Calculated properties

SevenNet-l3i5 (machine-learned potential) run on tetragonal KGaPbS4 (I-4) finished: mean atomic volume = 32.0 Å^3/atom